{"formula": "Ba3Sc2O5Se", "sg": "P4/mmm", "case": "300 K", "xc": "r²SCAN", "lattice thermal conductivity [W/(m K)]": 3.6, "isotopically pure lattice thermal conductivity [W/(m K)]": 3.6, "lattice thermal conductivity in 100 nm grains [W/(m K)]": 2.8, "lattice thermal diffusivity [mm²/s]": 1.8, "isochoric heat capacity [MJ/(m³ K)]": 1.96, "heat capacity weighted anharmonic linewidth percent of frequency": 2.2}